crystal & space group & functional & elastic constant C$_{44}$ [GPa] & Poisson's ratio ν$_{H}$ in the Hill approximation & polycrystalline P-wave velocity [km/s] & aggregate shear-wave velocity V$_{S}$ [km/s] & θ$_{D}$ from the mean sound velocity [K] \\
\hline
BeCu$_{2}$GeTe$_{4}$ & #82 & PBEsol & 37.83 & 0.289 & 4.040 & 2.202 & 250.1 \\
Mg$_{3}$RuGa$_{3}$Ge$_{2}$ & #189 & MACE-MPA-0 (machine-learned potential) & 36.75 & 0.359 & 4.029 & 1.889 & 242.9 \\
YCuOSe & #129 & PET-OMat-S (machine-learned potential) & 21.61 & 0.314 & 4.491 & 2.340 & 305.8 \\
AlHf2Ti & P4/mmm & MACE-MPA-0 (machine-learned potential) & 86.35 & 0.325 & 4.444 & 2.261 & 281.0 \\